First-principles data

[r2SCAN] CaSnTe₂ [R-3m]: hole mass (harmonic mean over directions) = 0.242 m_e
[LDA] Cs2SnCl4IBr [I4mm]: hole mass (harmonic mean over directions) = 0.790 m_e, highest zone-centre vibration of the computed cell = 287.1 cm⁻¹, energy of mixing from Cs2SnCl4Br2 and Cs2SnCl4I2 in the I4/mmm structure = 5.226 meV/atom